Simulation summary

With LDA on r²SCAN+rVV10 geometries, we obtain for a freestanding (101)-oriented Hf0.5Zr0.5O2 thin film 8 cation layers thick, cut from the ferroelectric orthorhombic Pca2_1 phase (1×2 slab, polar along c, layer-by-layer Hf/Zr ordering, each 74 Å² cell carrying 3 added OH⁻ on its positive face and as many H⁺ on its negative face) (remark: not checked against measurements; sensitive to the arrangement of H) a vacuum level (VL) offset of the +P face with respect to the −P face of 0.97 eV.